[r2SCAN+rVV10 with HSE06 band edges] AlF3(10-14)/Ga2AsP(100) [zincblende (110)] stack: valence-band offset (AlF3 minus Ga2AsP) = -7.16 eV, conduction-band offset (AlF3 minus Ga2AsP) = 1.83 eV
[r2SCAN+rVV10 with HSE06 band edges] Hf5Ge3(10-10) on top of Al5C3N(0001) (remark: this method failed a lab check: a barrier's change between two metals on one substrate): n-type Schottky barrier height = 0.210 eV, p-type Schottky barrier height = 2.09 eV
[r2SCAN+rVV10] film of Au(111) on KAgO(101) (remark: this method failed a lab check: work of separation): work of separation = 0.635 J/m^2
[r2SCAN+rVV10] film of Rh(001) on HfO2(−111) (baddeleyite structure) (remark: this method failed a lab check: a work of adhesion's change between two substrates): work of separation = 1.63 J/m^2, metal–substrate work of adhesion Wa (not exceeding 2σ_metal) = 1.63 J/m^2, equilibrium contact angle = 118 degrees
[r2SCAN+rVV10] I4/mmm K2HgO2(110) on Cmcm Ta3N5(001), fit 2: work of separation = 1.45 J/m^2, minimum distance across the interface d_min = 1.87 angstrom, interface dipole barrier = -1.32 eV
[HSE06 hybrid DFT] Sn2Be2SbP3 in No. 5: computed band gap = 0.98 eV
[r2SCAN+rVV10 with HSE06 band edges] CuAl(11-2) on top of Zn2SnO4(100) [spinel (110)] (remark: this method failed a lab check: a barrier's change between two metals on one substrate): n-type Schottky barrier height = -0.00763 eV, p-type Schottky barrier height = 2.82 eV
[r2SCAN+rVV10] C2/m TaSb2(20-1) on Fm-3m Yb(100): work of separation = 2.18 J/m^2, minimum distance across the interface d_min = 3.06 angstrom
[r2SCAN with HSE06 band edges] a-SiO2–AgHf interface (remark: a learned potential made the glass; doubtful): p-type Schottky barrier height = 5.38 eV
[r2SCAN+rVV10] film of Sc3InN(110) on Ba2ZnAs2(010) (remark: this method failed a lab check: work of separation): work of separation = 1.01 J/m^2
[r2SCAN+rVV10 with HSE06 band edges] ZrTe5(010) on top of GaAs(111)B (remark: this method failed a lab check: a barrier's change between two metals on one substrate): n-type Schottky barrier height = 1.14 eV, p-type Schottky barrier height = 0.171 eV
[r2SCAN+rVV10 with HSE06 band edges] ScNiSb(110)/TiO2(110) (P42/mnm) stack: valence-band offset (ScNiSb minus TiO2) = 3.16 eV, conduction-band offset (ScNiSb minus TiO2) = 0.142 eV
[r2SCAN+rVV10 with HSE06 band edges] Ag2F(10-10) on top of trigonal Si3N4(10-10) (remark: this method failed a lab check: a barrier's change between two metals on one substrate): n-type Schottky barrier height = 4.46 eV, p-type Schottky barrier height = 1.69 eV
[r2SCAN+rVV10] film of TiN(100) on OsSb2(101) (remark: this method failed a lab check: work of separation): work of separation = 1.52 J/m^2
[r2SCAN+rVV10] P42/mbc SeO2(100) on P63mc GaN(11-20): work of separation = 0.667 J/m^2, minimum distance across the interface d_min = 1.83 angstrom, interface dipole barrier = -0.0330 eV
[r2SCAN+rVV10] film of hexagonal MoS2(0001) on Rb2P3(111): work of separation = 0.362 J/m^2, minimum distance across the interface d_min = 3.26 angstrom, interface dipole barrier = 1.91 eV